First-principles data

Within DFT-PBEsol, MgAg2SiS4 [Pmn21] is found to have a transverse wave speed c<sub>T</sub> in a polycrystalline solid of 2.100 km/s and a θ<sub>D</sub> from elastic constants of 255.6 K. IrPt3Sn8 [Pm-3m] was studied in MACE-MPA-0 (machine-learned potential), where its transverse wave speed c<sub>T</sub> in a polycrystalline solid equals 1.613 km/s and its θ<sub>D</sub> from elastic constants equals 190.1 K. Within PET-OMat-S (machine-learned potential), Ir<sub>2</sub>P<sub>2</sub>TeS [P2<sub>1</sub>, monoclinic] is found to have a transverse wave speed c<sub>T</sub> in a polycrystalline solid of 3.262 km/s and a θ<sub>D</sub> from elastic constants of 417.1 K. the Zr-Ti-Ag-In compound ZrTi<sub>5</sub>AgIn [Pmm2, orthorhombic] was studied in SevenNet-l3i5 (machine-learned potential), where its transverse wave speed c<sub>T</sub> in a polycrystalline solid equals 1.850 km/s and its θ<sub>D</sub> from elastic constants equals 236.7 K. Within DFT-PBEsol, Ba4SeS5 [Cm] is found to have a transverse wave speed c<sub>T</sub> in a polycrystalline solid of 1.905 km/s and a θ<sub>D</sub> from elastic constants of 207.6 K. Within DFT-PBEsol, CsRb<sub>3</sub>TlBr<sub>5</sub> (cesium rubidium thallium bromide) [P1, triclinic] is found to have a transverse wave speed c<sub>T</sub> in a polycrystalline solid of 1.252 km/s and a θ<sub>D</sub> from elastic constants of 121.4 K. PbCd<sub>2</sub>Te<sub>3</sub> (lead cadmium telluride) [Cc, monoclinic] was studied in DFT-PBEsol, where its transverse wave speed c<sub>T</sub> in a polycrystalline solid equals 0.852 km/s and its θ<sub>D</sub> from elastic constants equals 86.26 K. TiZr<sub>2</sub>N (titanium zirconium nitride) [Immm, orthorhombic] was studied in DFT-HSE06, where its transverse wave speed c<sub>T</sub> in a polycrystalline solid equals 3.887 km/s and its θ<sub>D</sub> from elastic constants equals 503.0 K.